With DFT-PBEsol, we obtain for SnPdLa (space group P-62m, no. 189) a volumetric mass density of 8.694 g/cc, an average nearest-neighbor distance ⟨dNN⟩ of 2.928 Å, a lattice parameter a of 7.590 Å, a unit-cell edge length c of 4.181 Å and an avg. NN distance at the Pd site (9 neighbors) of 2.998 Å.